ωB97M-V//ωB97X-D3(BJ) gives the gas-phase dissociative electron attachment e⁻ + AsMe2(OtBu) → AsMe(OtBu)⁻ + CH3 (remark: not checked against measurements) a thermochemical onset at 0 K of 1.94 eV.